DFT results

## Si-I, Sn-Cr pair (Sn$_{\mathrm{Si}}$–Cr$_{\mathrm{i}}$), charge +1, spin 5/2, about C2v symmetry, nucleus: Sn with 4 Si at 2.52 to 2.61 Å and 1 Cr at 2.84 Å, part of the defect, 2.84 Å from the atom with the most spin
r2SCAN on HSE06 geometries results
remark: the isotropic part lacks core polarization
isotropic ¹¹⁹Sn hyperfine coupling constant A$_{iso}$: 30.4 MHz
¹¹⁹Sn dipolar hyperfine coupling T (A∥ = a$_{iso}$ + 2T): -16.0 MHz

## the reaction AlH(CH3)2* → Al(CH3)2* + H* on Al-terminated RuAl(100) precovered with 2.5 (EtCp) per nm², 1.61 nm² cell
RPBE//rev-vdW-DF2 results
remark: the layer rearranges into a higher form than its reference, and a lower one may exist; the search may have missed a lower arrangement of the layer; the reactant is unbound in this method, so this means little
activation energy (E$_a$) relative to the adsorbed reactant state: 1.59 eV

## amorphous HfO2 between TiN(001) electrodes, O atom (bonded to 3 Hf at 1.99 to 2.19 Å; 2.2 Å from the defect's centre; 3.6 Å into the amorphous HfO2 from the electrode's outer plane) at interstitial F (1.7 Å into the amorphous HfO2 from the electrode's outer plane) in a stack
LAK ΔSCF on r2SCAN geometries results
remark: atoms' shifts narrowly missed their lab check; one small model of the interface; the stack has a lower, rebuilt form; includes a wider rearrangement of the stack; atoms move off their sites; the oxide's binding energies are probably too high
O 1s CEBE (zero at E$_F$, scale calibrated to one measured line): 531.00 eV

## a-HfO$_2$/a-InGaZnO$_4$ stack, O vacancy (charge 0; 1.9 Å into the amorphous HfO2 from the interface; nearest its centre are O at 1.0 Å, Hf at 2.3 Å and Hf at 2.3 Å) in a stack
PBEsol on HSE06 geometries results
remark: atoms' shifts narrowly missed their lab check; one small model of the interface; includes a wider rearrangement of the stack; atoms move off their sites; the carrier is trapped on other atoms nearby
defect-induced initial-state O 1s core-level shift for one atom 3.5 Å from the defect center: 0.04 eV
defect-induced initial-state Hf 4f binding-energy shift for one atom 3.6 Å from the defect center (lower-valued of 2 site types at that distance): -0.01 eV
defect-induced Hf 4f BE shift without final-state effects (one atom 3.6 Å from the defect center, higher signed value of the 2 site types there): 0.15 eV
defect-induced initial-state O 1s binding-energy shift for one atom 3.7 Å from the defect center (lower-valued of 2 site types at that distance): -0.57 eV
defect-induced O 1s BE shift without final-state effects (one atom 3.7 Å from the defect center, higher signed value of the 2 site types there): -0.06 eV

## the gas-phase dissociative electron attachment e⁻ + SeMe(NEt2) → SeMe⁻ + NEt2
B2GP-PLYP-D3(BJ)//ωB97X-D3(BJ) results
remark: not checked against measurements
thermochemical threshold at 0 K: 0.34 eV

## amorphous Ga-Zn oxide (Ga:Zn = 1:5), Ga atom (bonded to 4 O; 3.90 Å from the defect) at interstitial H (charge -1; as a hydroxyl; nearest metals Zn at 2.4 Å, Zn at 2.6 Å, Zn at 2.7 Å, Zn at 2.7 Å and Zn at 2.7 Å)
HSE06 on r2SCAN geometries results
remark: such values missed their lab check; a learned potential made the glass; metals trap two of the electrons, and in HSE06 such forms are almost never as stable as charge +1; includes a lasting rearrangement of the glass
C_Q(⁷¹Ga): -11.9 MHz

## clean anatase TiO$_2$(101) surface, C atom (bonded to 3 H and Al; C-Al 1.95 Å) of intact adsorbed AlMe2Cl, areal coverage of 0.86 per square nanometer
PBEsol ΔSCF on r2SCAN+rVV10 geometries results
remark: its lab check passed, but had no case like this
C 1s core ionization energy (relative to the vacuum level of the surface with no adsorbate, calibrated using one experimental peak): 288.36 eV

## cubic gallium aluminum phosphide GaAl$_3$P$_4$ (P$\bar{4}$3m), substitutional Cu on the Al site (Cu$_{\mathrm{Al}}$), chemically ordered alloy
DD-RSH-CAM results
remark: this method missed its lab check on levels
0–0 transition energy for electron capture starting from charge state -1: 0.62 eV
Franck–Condon shift for electron capture at charge -1: 0.17 eV
avg. phonon energy (e⁻ capture at q = -1): 33 meV
lower limit of the Huang-Rhys parameter for electron capture at q = -1: 5.0
classical NMP barrier (e⁻ capture, initial charge state -1): 0.31 eV
free-to-bound emission peak (radiative electron capture, initial q = -1): 0.45 eV

## an N dangling bond (backed by three Ga) near the interface of Si3N4 on the polar faces of Al0.25Ga0.75N, 0.9 Å into the Al0.25Ga0.75N from interface 2, the N face, (000-1), of Al0.25Ga0.75N against Si3N4, total charge 0, reaction: N• + H2 → N-H + H
HISS results
remark: one path at one site in one model; not checked against measurements
asymptotic reaction energy (separated reactants to separated products): -0.29 eV

## amorphous In-Zn oxide (In:Zn = 2:1), O atom (bonded to 3 In and 1 Zn; 3.51 Å from the defect) (the lower in coupling of 2 such) at an O vacancy holding one H (charge -1; as H on metal; the missing O was bonded to 3 In; nearest metals In at 1.8 Å, In at 2.1 Å, In at 2.7 Å, In at 3.5 Å and In at 3.6 Å)
HSE06 on r2SCAN geometries results
remark: such values missed their lab check; a learned potential made the glass; it may ionize in a larger cell; metals trap two of the electrons, and in HSE06 such forms are almost never as stable as charge +1
nuclear quadrupole coupling constant C_Q of ¹⁷O: 1.76 MHz

## CoCp(CO)2 adsorbed on bare β-Ga2O3(010), non-dissociative adsorption, θ = 0.73 nm⁻²
r2SCAN+rVV10 results
remark: the surface is metastable, as it has a lower form; a bond of the surface opens
surface distortion energy: 4.62 eV
adsorbate deformation energy: 2.49 eV
interaction energy between the distorted adsorbate and distorted surface: -9.79 eV
nonlocal vdW term of the adsorption energy: -0.56 eV

## amorphous ternary oxide containing indium and gallium in a mole ratio of 1 to 5, O atom (bonded to 1 In and 2 Ga; 3.91 Å from the defect) at interstitial H (charge +1; as a hydroxyl; nearest metals Ga at 2.3 Å, Ga at 2.6 Å, Ga at 2.8 Å, Ga at 2.8 Å and Ga at 2.8 Å)
r²SCAN results
remark: not checked against measurements; a learned potential made the glass; without the cell's charged background, about 0.2 eV higher per unit of positive charge; with the core hole its sign may differ
ΔE$_B$(O 1s, initial state) with respect to the pristine-film O average: 0.11 eV
O 1s BE shift (initial state only, same atom, defective minus pristine): 0.26 eV